We ran MACE-MPA-0 (machine-learned potential) on Co8Ag [I4/mmm] and found that its volume is 12 Å³ per atom.